First-principles data

Ba2ZnNSb (space group P2_1/m, No. 11) by HSE => average distance from Ba to the nearest atom 2.729 Å